Task: estimate the r2SCAN result for the (100) surface of SrMgGe (Pnma) (7.8 Å film).
Answer: CBM depth below vacuum 3.29 eV

Task: estimate the HSE06 result for a 2D sheet of Br6 Ca2 Mn1.
Answer: CBM depth below vacuum 2.88 eV

Task: estimate the r2SCAN+D3(BJ) result for a 2D sheet of Re2 S1 Se2 Te1 (No. 2) (2 layers).
Answer: CBM depth below vacuum 4.05 eV

Q: What does PBEsol+D3 give for a (11-20)-oriented surface of silver aluminium diselenide (AgAlSe2) (No. 156) (7.4 Å film)?
A: The CBM depth below vacuum is 3.75 eV.

Task: estimate the HSE06 result for a N2 O1 Ta1 Y1(100) slab (No. 62) (11.4 Å film).
Answer: CBM depth below vacuum 2.91 eV

Q: What does r2SCAN give for a 2D sheet of S4 Te1 Zr1?
A: The CBM depth below vacuum is 4.79 eV.

Task: estimate the TASK result for a Ca4 Mg1 Te5(11-20) slab (No. 166) (4.4 Å film).
Answer: CBM depth below vacuum 1.42 eV

Task: estimate the LDA result for a 2D sheet of Sb1 Se2 (No. 12) (2 layers).
Answer: CBM depth below vacuum 4.44 eV

Task: estimate the vdW-DF2 result for the (100) surface of BaWFeP2 (I-4m2) (3.8 Å film).
Answer: CBM depth below vacuum 4.38 eV

Q: What does HSE06 give for a (11-20) surface slab of Mg1 O6 Ti3 (about 8 Å thick (on the ordered crystal's own axes), with Se for the outermost O)?
A: The CBM depth below vacuum is 4.68 eV.

Task: estimate the PBEsol result for a Br6 Rb2 Zr1(111) slab (No. 225) (18.4 Å film).
Answer: CBM depth below vacuum 3.57 eV

Q: What does PBEsol give for a Ge1 Hg1 Te4 Tl2(100) slab (No. 121) (4.2 Å film)?
A: The CBM depth below vacuum is 4.57 eV.